Calculated properties

GGA-PBEsol run on yttrium titanium tantalate (P-31c) finished: E_f = -3.27 eV/atom
HSE run on Ti2Cr2C3N (R-3m) finished: E_f = -0.36 eV/atom